First-principles data

| compound | case | theory | remark | isotropic ¹⁷⁷Hf hyperfine coupling a [MHz] | axial ¹⁷⁷Hf hyperfine coupling b (A∥ = a + 2b) [MHz] |
|---|---|---|---|---|---|
| m-hafnium(IV) oxide | Mg–vacancy defect pair (Mg_{Hf}–V_{O}), charge -1, spin 1/2, on the O site with 3 Hf at a mean 2.08 Å, about C1 symmetry, nucleus: Hf with 6 O at 2.04 to 2.23 Å, 3.39 Å from the atom with the most spin | DD-PBE0 on HSE06 geometries | hardly checked against measurements for such a metal; the orbital term is left out, and may be large; the isotropic part lacks core polarization | 123 | 10.8 |